First-principles data

1. acac* + NH3* → Hacac* + NH2* on Ru(10-15), Hacac: acetylacetone (enol), acac: acetylacetonate: optB88-vdW//rev-vdW-DF2 (remark: the same calculation in rev-vdW-DF2 missed its lab check) transition-state energy relative to the separately adsorbed reactants 0.90 eV
2. the reaction CH3OH* + Cl* → CH3O* + HCl* on Ni(111): RPBE//rev-vdW-DF2 transition-state energy relative to the separately adsorbed reactants 1.32 eV
3. CH3CH2C(O)CHCCC* + O* → CH3CHC(O)CHCCC* + OH* on Ir(211): optB88-vdW//rev-vdW-DF2 (remark: the same calculation in rev-vdW-DF2 missed its lab check) transition-state energy relative to the separately adsorbed reactants 1.63 eV
4. the reaction MoH2Cp2* + H* → MoHCp2* + H2* on Mo(110) precovered with 4.6 H per nm², 1.75 nm² cell: optB88-vdW//rev-vdW-DF2 (remark: the same calculation in rev-vdW-DF2 missed its lab check on clean surfaces' barriers; only an estimate, as no saddle converged) transition-state energy relative to the separately adsorbed reactants 2.27 eV
5. the reaction MoCl5* + SiCl3* → MoCl4* + SiCl4* on Si-terminated tetragonal MoSi2(112): rev-vdW-DF2 (remark: this method missed its lab check; a lower path, on which other bonds change too, may exist; further bonds break past the saddle) transition-state energy relative to the separately adsorbed reactants 1.39 eV
6. the reaction Si3H8* + F* → SiH3SiH2SiH2* + HF* on Ru/Si-terminated CsCl-type RuSi(110): rev-vdW-DF2 (remark: this method missed its lab check; an adsorbate has partly split; a lower minimum lies just before the saddle) transition-state energy relative to the separately adsorbed reactants 1.33 eV
7. formation of NH2* and HCl* from NH3* and Cl* on the silicon-terminated TiSi(210) surface (indexed with b < c < a): r2SCAN+rVV10//rev-vdW-DF2 (remark: the same calculation in rev-vdW-DF2 missed its lab check; a lower minimum lies just before the saddle) transition-state energy relative to the separately adsorbed reactants 1.85 eV
8. the reaction Rh(hfac)* + O* → Rh(CF3C(O)CC(CF3)O)* + OH* on Rh(111), hfac: hexafluoroacetylacetonate: optB88-vdW//rev-vdW-DF2 (remark: the same calculation in rev-vdW-DF2 missed its lab check) transition-state energy relative to the separately adsorbed reactants 1.86 eV
9. reaction Ni(CH2CHCH2)2* + H* → Ni(CH2CHCH2)* + CH3CHCH2* on Si-terminated NiSi2(111): optB88-vdW//rev-vdW-DF2 (remark: the same calculation in rev-vdW-DF2 missed its lab check; the saddle is only one stage's, and another may be higher; DFT didn't follow the whole path) transition-state energy relative to the separately adsorbed reactants 0.68 eV
10. CH3CH(CH3)NC(CH3)NC(CH3)CH3* + O* → CH3CH(CH3)NC(CH3)NC(CH2)CH3* + OH* on Cu(111): optB88-vdW//rev-vdW-DF2 (remark: the same calculation in rev-vdW-DF2 missed its lab check) transition-state energy relative to the separately adsorbed reactants 0.06 eV
11. step in which adsorbed MoO2Cl2 and adsorbed SiCl3 react to give adsorbed MoO2Cl and adsorbed SiCl4 on Si-terminated Mo3Si(110): r2SCAN+rVV10//rev-vdW-DF2 (remark: the same calculation in rev-vdW-DF2 missed its lab check) transition-state energy relative to the separately adsorbed reactants 1.55 eV
12. the reaction AlH2* + CoCl2* → AlH2Cl* + CoCl* on Al/Co-terminated CoAl(110): r2SCAN+rVV10//rev-vdW-DF2 (remark: the same calculation in rev-vdW-DF2 missed its lab check; the energy of spin polarization is rev-vdW-DF2's; may be too high, as its change with spin is borrowed; the saddle is only one stage's, and another may be higher; DFT didn't follow the whole path; the slab's lower magnetic state isn't used) transition-state energy relative to the separately adsorbed reactants 0.31 eV
13. reaction Al(C2H5)* + H* → Al* + C2H6* on Al/Rh-terminated RhAl(110): r2SCAN+rVV10//rev-vdW-DF2 (remark: the same calculation in rev-vdW-DF2 missed its lab check) transition-state energy relative to the separately adsorbed reactants 1.78 eV
14. IrSi(011) surface step from NH3* + I* to NH2* + HI* (terminating layer Si, crystal axes b < a < c): rev-vdW-DF2 (remark: this method missed its lab check) transition-state energy relative to the separately adsorbed reactants 1.52 eV
15. reaction TaNBr* + H* → TaN* + HBr* on N-terminated ε-TaN(10-11): r2SCAN+rVV10//rev-vdW-DF2 (remark: the same calculation in rev-vdW-DF2 missed its lab check; probably too high; only an estimate, as no saddle converged) transition-state energy relative to the separately adsorbed reactants 3.41 eV
16. the reaction HF* + O* → OH* + F* on Al-terminated θ-CuAl2(001): r2SCAN+rVV10//rev-vdW-DF2 (remark: the same calculation in rev-vdW-DF2 missed its lab check; a lower minimum lies just before the saddle) transition-state energy relative to the separately adsorbed reactants 0.62 eV